{"formula": "carborundum", "sg": "P63mc, hexagonal", "case": "interstitial copper at the (0001) quadruple Shockley stacking fault, (4,4) in Zhdanov notation,, polytype 4H, Zhdanov numbers along the outward normal of the Si face, net charge +1", "xc": "PBEsol on rescaled r2SCAN geometries (VASP)", "remark": "not checked against measurements; uncertain by about 0.01 eV from the potential step across the fault", "E_seg to the most favorable site near the polar fault's center, referenced to the side where the guest is lower in energy (negative = binding) [eV]": 0.046}